compound; space group; functional; remark; formation energy [eV per atom]
YScAl6; P-6m2; r²SCAN+SOC; -; -0.44
Pb2HgZnTe4; Pmm2; r2SCAN; -; -0.27
La2AgSi3; P-6m2; PBEsol; -; -0.66
KRb3Sr4BiAs3; I4mm; r2SCAN; -; -0.94
ZnHg7SSe7; P3m1; PBEsol; -; -0.25
ordered Ga0.4Al0.6N; Imm2; r2SCAN; -; -1.27
Pb2IrO3; Immm; SevenNet-0 (machine-learned potential); -; -0.73
ZrSn2Se6; C2/m; LDA; doubtful: it includes the strain energy of another functional's geometry; -0.61
RePt3; I4/mmm; LDA; -; -0.07
LaIr2GeSi; I4mm; AM05; -; -0.95
Li4Sr3SnPbN6; Cm; optB88-vdW; -; -0.49
OsRuSe4; P21/c; LDA; doubtful: it includes the strain energy of another functional's geometry; -0.37
In3Se2S2; C2/m; SG4; doubtful: it includes the strain energy of another functional's geometry; -0.49
Sc2ZrPdCu2Al3; Amm2; r2SCAN; -; -0.61
MgSn2ZnTe4; C2/m; HSE06; -; -0.42
CaBi2O4; C2/m; MACE-MPA-0+D3(BJ) (machine-learned potential); -; -1.93